DFT results

Within r2SCAN+rVV10, cubic CsTaO<sub>3</sub> is found to have a volume of 13.8 Å³ per atom.
Within r2SCAN meta-GGA, Ba3 Nb2 O8 in C2, No. 5 is found to have a ρ<sub>calc</sub> of 5.32 g/cm3, a decomposition energy (negative if stable) of 24 meV/atom and an atomisation energy per atom of 6.37 eV per atom.